Simulation summary

1. Al(CH₃)₂Cl + RuCl₄ → Al(CH₃)₂Cl₂ + RuCl₃ reaction with all species adsorbed on Al-terminated RuAl(100): harmonic transition-state theory on rev-vdW-DF2 (remark: this method missed its lab check on barriers; close to its periodic image, so may depend on the cell's size; further bonds break past the saddle) lg(kf/s⁻¹) at 200 °C, site-normalised, unit coverages 3.9, lg(kf/s⁻¹) at 300 °C, site-normalised, unit coverages 5.4, lg(kf/s⁻¹) at 400 °C, site-normalised, unit coverages 6.3
2. thermal ALD cycle MoOCl₄ / purge / NH₃ / purge for Mo on Mo(111), doses: 10 Pa for 2 s then 100 Pa for 10 s, with 5 s purges: a mean-field microkinetic model on rev-vdW-DF2 (worse than guessing on published processes) (remark: this model missed its lab check; saturation is unsure, as dense layers rebuild the surface; etching; that may be false, as this functional puts deposition too far uphill) net Mo growth per cycle at 300 °C -1.0 atoms/nm², net Mo growth per cycle at 400 °C -3.8 atoms/nm²
3. reaction RuCl₂(CO)₃* → RuCl(CO)₃* + Cl* on Ru/Si-terminated CsCl-type RuSi(110): r2SCAN+rVV10//rev-vdW-DF2 (remark: the same calculation in rev-vdW-DF2 missed its lab check) transition-state energy relative to the adsorbed reactant 0.27 eV, TS energy vs. gas-phase reactant -3.10 eV
4. amorphous InGaZnO4 of low density (4.75 g/cm³), O atom (bonded to 2 In and 1 Zn; 3.49 Å from the defect) at interstitial H (charge -1; as H on metal; nearest metals Ga at 1.7 Å, Zn at 1.8 Å, Ga at 3.1 Å, In at 3.4 Å and In at 3.5 Å): LAK on r2SCAN geometries (remark: such values missed their lab check; a learned potential made the glass; usually not the lowest form at this charge) ¹⁷O NMR quadrupolar coupling parameter C_Q 3.92 MHz
5. a regular Si-Si bond with added 2 H near the interface of SiO2 on Si(001) (model 2), 1.9 Å into the Si from interface 1: r2SCAN (remark: one site in one model; the defect moves or rebonds away from this site; not checked against measurements) total detachment energy of 2 H to free atoms at unchanged charge state 0 4.77 eV, binding energy (positive if bound) relative to 2 free H atoms (Fermi level at the VBM of Si) 4.77 eV, binding energy (positive if bound) relative to 2 free H atoms (Fermi level at mid-gap of Si) 4.77 eV, binding energy (positive if bound) relative to 2 free H atoms (Fermi level at the CBM of Si) 4.77 eV
6. Fd-3m Ge_(1−x)Bi_x with x = 0.781% (3.4×10²⁰ substitutional Bi atoms per cm³), periodic dopants in the neutral charge state, undoped r2SCAN lattice vectors, spin-orbit effects omitted, bottom of the conduction band taken at L: TASK on r2SCAN geometries (remark: the same calculation in HSE06 missed its lab check; the band edge that is followed isn't the host's outermost in this method) calculated bandgap shift upon doping, measured between the host-like band edges -0.034 eV
7. reaction Ni(acac)* + H* → Ni* + Hacac* on Ni/Si-terminated NiSi(111), Hacac: acetylacetone (enol), acac: acetylacetonate: r2SCAN+rVV10//rev-vdW-DF2 (remark: the same calculation in rev-vdW-DF2 missed its lab check; the barrier may be far too high, as the path may not begin at the reactant's lowest pose) activation energy Ea (reference: reactants adsorbed separately) 1.85 eV
8. bare monoclinic WO3(001), ordered monolayer of the amine C6H7N (R-NH2 → RNH2*, R = phenyl): BEEF-vdW on rev-vdW-DF2 geometries (remark: not checked against measurements; a small difference, which magnifies errors) ΔE per added molecule (1.84 → 3.69 molecules/nm², ΔE < 0 favorable) -0.9 eV
9. OH-terminated amorphous Al₂O₃ (7.2 OH nm⁻²), SnCl4 adsorbed, slab cell with a surface area of 1.11 nm²: transition-state theory on r2SCAN+rVV10 (remark: not checked against measurements; one patch of a glass that a learned potential made; the slab has a lower form) Arrhenius E_des for intact molecular desorption at 250 °C 1.49 eV, log10(A_des / s⁻¹) for molecular desorption at 250 °C 17.7, base-10 logarithm of the rate constant for desorption of the intact molecule in s⁻¹ at 150 °C -0.1, base-10 logarithm of the rate constant for desorption of the intact molecule in s⁻¹ at 250 °C 3.3, base-10 logarithm of the rate constant for desorption of the intact molecule in s⁻¹ at 350 °C 5.6, base-10 logarithm of the rate constant for desorption of the intact molecule in s⁻¹ at 450 °C 7.3
10. an O vacancy near the interface of amorphous Al2O3 on amorphous SiO2, 0.6 Å into the amorphous Al2O3 from interface 1: HISS (remark: one site in one model; a lower structure may be missing; the same calculation in HSE06 missed its lab check) trap energy ET − EV for the +2/0 transition, with respect to the a-Al₂O₃ valence band 3.36 eV
11. GaAs (F-43m) with Si on 3.7% of the Ga sites (8.1×10²⁰ cm⁻³), periodic array of neutral dopants, at the undoped r2SCAN lattice, no spin-orbit coupling: HSE06 on r2SCAN geometries (remark: not checked against measurements; the sampled k-points may miss some valleys) Fermi level relative to the conduction band minimum of the undoped host at the same electron concentration with a jellium background 0.777 eV
12. amorphous indium gallium zinc oxide with an atomic ratio of In:Ga:Zn = 2:1:2, O atom (neighbours Zn at 1.93 Å (which has 4 O), Zn at 1.98 Å (4 O), Zn at 2.00 Å (4 O), In at 2.11 Å (5 O); 2.29 Å from the defect) at an O vacancy (charge +2; the missing O was bonded to 1 Ga and 3 Zn; nearest metals Ga at 1.8 Å, Zn at 2.0 Å, Zn at 2.2 Å, Zn at 2.7 Å and In at 3.6 Å): LAK on r2SCAN geometries (remark: such values missed their lab check; a learned potential made the glass) ¹⁷O NMR quadrupolar coupling parameter C_Q -2.17 MHz, asymmetry ηQ of the quadrupole coupling tensor 0.47